First-principles data

Q: What does r²SCAN+rVV10 give for rhombohedral Al3In4P6Sb (R3m)?
A: The me* is 0.13 m0.